DFT results

formula & symmetry & case & functional & volume [Å³ per atom] \\
\hline
Fe2Mn & Cmmm & +0.5% isotropic strain within the (001) plane & PBE & 11.3 \\